Simulation summary

With HSE06, we obtain for monoclinic BaBiO3 [C2/m] a ΔE_f of -1.78 eV per atom.